| crystal | symmetry | system | functional | remark | result |
|---|---|---|---|---|---|
| silicon | - | (Fᵢ–Au_Si) defect complex, charge 0, spin 1, about Cs symmetry, nucleus: Au with 5 Si at 2.41 to 2.96 Å and 1 F at 2.50 Å, part of the defect, 2.41 Å from the atom with the most spin | HSE06 | the ground state is unsure | net spin within the atom's Voronoi cell 0.265 electrons; local s-channel spin population (PAW-sphere projection) -0.016 electrons; p-orbital spin population in the atom's PAW sphere 0.142 electrons; atomic d spin population ρd (PAW sphere) 0.058 electrons |
| IGZO | P2/m, No. 10 | (v_In–Si_Ga) defect complex, Ga and Zn ordered in rows, charge -1, spin 1/2, on the In site with 6 O at a mean 2.19 Å, about C1 symmetry, nucleus: Si with 4 O at 1.62 to 1.68 Å, part of the defect, 3.82 Å from the atom with the most spin | HSE06 | - | net spin within the atom's Voronoi cell 0.000 electrons |
| 4H-silicon carbide | - | (Hᵢ–Al_Si) defect complex, 4H polytype, charge -1, spin 1/2, on the quasi-cubic site of Si, about Cs symmetry, nucleus: Si with 4 C at 1.85 to 1.90 Å, 3.89 Å from the atom with the most spin, mean of 2 alike | r²SCAN on HSE06 geometries | this charge is never the stable one | net spin within the atom's Voronoi cell 0.023 electrons |
| alpha-quartz silica | - | (Oᵢ–Sn_Si) defect complex, charge +1, spin 1/2, about C1 symmetry, nucleus: Si with 4 O at 1.59 to 1.62 Å, 5.17 Å from the atom with the most spin | r²SCAN on HSE06 geometries | - | net spin within the atom's Voronoi cell 0.000 electrons |
| beta-Si3N4 | P63/m | interstitial Pt, charge +1, spin 1/2, about Ci symmetry, nucleus: Si with 4 N at 1.71 to 1.77 Å, 2.84 Å from the atom with the most spin, mean of 2 alike | DD-PBE0 on HSE06 geometries | - | net spin within the atom's Voronoi cell -0.002 electrons |
| monoclinic HfO2 | P21/c | interstitial Mo, charge +3, spin 1/2, about C1 symmetry, nucleus: Hf with 7 O at 2.06 to 2.21 Å, 2.89 Å from the atom with the most spin | DD-PBE0 on HSE06 geometries | - | net spin within the atom's Voronoi cell 0.047 electrons |
| rutile TiO2 | P42/mnm | Fe on Ti's site, charge +2, spin 2, about Cs symmetry, nucleus: Ti with 6 O at 1.86 to 2.08 Å, 2.98 Å from the atom with the most spin | DD-PBE0 on HSE06 geometries | - | net spin within the atom's Voronoi cell -0.004 electrons |
| hafnium silicate | I4₁/amd, No. 141 | P_Si, charge -2, spin 1/2, about C1 symmetry, nucleus: Hf with 8 O at 2.03 to 2.29 Å, 3.47 Å from the atom with the most spin | PBEsol on HSE06 geometries | this charge is never the stable one | net spin within the atom's Voronoi cell 0.008 electrons |
| indium phosphide | - | (v_P–v_In) defect complex, charge +1, spin 1/2, about Cs symmetry, nucleus: P with 4 In at 2.55 to 2.57 Å, 4.07 Å from the atom with the most spin | PBEsol on HSE06 geometries | - | net spin within the atom's Voronoi cell 0.046 electrons |
| cassiterite (tin dioxide) | - | Fe_Sn, charge -1, spin 5/2, about D2h symmetry, nucleus: Sn with 6 O at 2.05 to 2.07 Å, 4.76 Å from the atom with the most spin, mean of 4 alike | HSE06 | - | net spin within the atom's Voronoi cell 0.000 electrons |
| wurtzite GaN | P63mc | vacancy of Ga next to interstitial F, charge +1, spin 3/2, about C3v symmetry, nucleus: F with 1 N at 1.46 Å, part of the defect, 2.58 Å from the atom with the most spin | HSE06 | a state with opposed spins is lower; the ground state is unsure | net spin within the atom's Voronoi cell 0.068 electrons; local s-channel spin population (PAW-sphere projection) 0.005 electrons; p-orbital spin population in the atom's PAW sphere 0.036 electrons |